Calculated properties

## CdRb2FCl3 (100) surface (space group Immm, No. 71), 11.1 Å slab
HSE12s results
remark: doubtful: it includes the strain energy of another functional's geometry
surface energy γ: 0.25 J m⁻²

## BiSrAs (001) surface (space group Cmcm, No. 63), 4.3 Å slab
optB88-vdW results
remark: doubtful: it includes the strain energy of another functional's geometry
surface energy γ: 0.52 J m⁻²

## Sr2CdO3 (space group P-3m1), (10-10) surface, 12.3 Å film
GGA-PBEsol results
surface energy γ: 1.27 J m⁻²

## RuNb2Ta2 (110) surface (space group I4/mmm, No. 139), 9.0 Å slab
r²SCAN results
surface energy γ: 2.59 J m⁻²

## GaInNAs (11-20) surface (space group P3m1, No. 156), 7.5 Å slab
SevenNet-0 (machine-learned potential) results
surface energy γ: 0.34 J m⁻²

## Ge2Te2S (space group Cmc21), (100) surface, 5.8 Å film
GGA-PBEsol results
surface energy γ: 0.36 J m⁻²

## SiN2 (001) surface (space group Pa-3, No. 205), 11.1 Å slab
GGA-PBEsol results
surface energy γ: 2.53 J m⁻²

## AlV4Se8 (001) surface (space group F-43m, No. 216), 5.0 Å slab
r²SCAN results
remark: doubtful: the reference from which the result counts may be unsound
surface energy γ: 0.22 J m⁻²